Ti3Mo in Cmcm, orthorhombic by LAK (remark: doubtful: it includes the strain energy of another functional's geometry) → enthalpy of formation 0.01 eV atom⁻¹
TiCuB in R-3m by PET-OMat-S (machine-learned potential) → enthalpy of formation -0.45 eV atom⁻¹
BaMgPb in P4/nmm, tetragonal by DFT (PBEsol) → enthalpy of formation -0.54 eV atom⁻¹
HfV2In in P4/mmm by DFT (PBEsol) (remark: not the ground state; doubtful) → enthalpy of formation 0.13 eV atom⁻¹
In7GaAs5Sb3 in R3m, rhombohedral by DFT-LDA (remark: doubtful: it includes the strain energy of another functional's geometry) → enthalpy of formation -0.14 eV atom⁻¹
SrFe2S6 in P-31m, trigonal by DFT (PBEsol) → enthalpy of formation -0.60 eV atom⁻¹
D019 Fe3Sn by DFT (PBEsol) → enthalpy of formation 0.01 eV atom⁻¹
Zn2Cd2SSe2Te in Amm2, orthorhombic by hybrid DFT (HSE06) → enthalpy of formation -0.72 eV atom⁻¹
GeSi5 in C222, orthorhombic by DFT (PBEsol) → enthalpy of formation 0.01 eV atom⁻¹
Nb3Ta2Mo4 in P-3m1, trigonal by MACE-MPA-0 (machine-learned potential) → enthalpy of formation -0.14 eV atom⁻¹
AuCuBr6 in P3, trigonal by DFT-LDA (remark: doubtful: it includes the strain energy of another functional's geometry) → enthalpy of formation -0.40 eV atom⁻¹
FeCoPt in P63/mmc, hexagonal by DFT-LDA → enthalpy of formation -0.05 eV atom⁻¹
CoRuSb2 in P21/m by DFT (r2SCAN) → enthalpy of formation -0.11 eV atom⁻¹
V2Si in I4/mcm, tetragonal by DFT (r2SCAN) → enthalpy of formation -0.47 eV atom⁻¹
SrPbIn2Al2Te8 in P422, tetragonal by DFT (r2SCAN) → enthalpy of formation -0.73 eV atom⁻¹
CuSnAs in R-3m, rhombohedral by TM (remark: doubtful: it includes the strain energy of another functional's geometry) → enthalpy of formation 0.05 eV atom⁻¹